Computed values

AM05 run on Pb2TiO4 (I4/mmm, tetragonal) (remark: doubtful) finished: electron effective mass m* = 0.65 mₑ